Calculated properties

According to r2SCAN, Fe2Pd8Au in Immm, no. 71 has an electrons per atom (filled shells, Fe 3d) of 6.3, a band centre from the Fermi level (filled shells, Fe 3d) of -4.08 eV, an electrons per atom (filled shells, Pd 4d) of 9.4, a band centre from the Fermi level (filled shells, Pd 4d) of -2.64 eV, an electrons per atom (filled shells, Au 5d) of 9.7 and a band centre from the Fermi level (filled shells, Au 5d) of -4.30 eV.
According to r2SCAN+U, AcCrSbO6 in Cc, no. 9 has a formation energy of -2.5 eV per atom.
According to r2SCAN, K3SbO4 in P2/c, no. 13 has an elastic constant (C44) of 27.2 GPa, an elastic constant (C55) of 41.9 GPa, an elastic constant (C66) of 11.1 GPa, an elastic constant (C15) of 14.2 GPa, an elastic constant (C25) of -10.7 GPa and an elastic constant (C35) of -9.0 GPa.
At the r2SCAN+U+rVV10 level, CoTcO4Cl in P-1, no. 2 shows a volume of 15 Å³ per atom.
At the r2SCAN level, Ca5PtAg4 in P4/mmm, no. 123 shows a bulk modulus of 46 GPa.
According to r2SCAN, ScMg2Pd in Cmcm, no. 63 has a nearest neighbours (Mg–Pd) of 2.74 Å and a nearest neighbours (Sc–Pd) of 2.77 Å.
At the r2SCAN level, Mn2NiCuN in P4/mmm, no. 123 shows a mean Bader basin volume (Mn) of 10.8 Å³, a mean Bader basin volume (Ni) of 11.7 Å³, a mean Bader basin volume (Cu) of 15.0 Å³ and a mean Bader basin volume (N) of 8.7 Å³.
At the r2SCAN level, Mn2CuGa4 in I4/mmm, no. 139 shows an electrons per atom (filled shells, Mn 3d) of 5.8, a band centre from the Fermi level (filled shells, Mn 3d) of -2.70 eV, an electrons per atom (filled shells, Cu 3d) of 9.7, a band centre from the Fermi level (filled shells, Cu 3d) of -3.72 eV, an electrons per atom (filled shells, Ga 4s) of 1.2 and a band centre from the Fermi level (filled shells, Ga 4s) of -7.03 eV.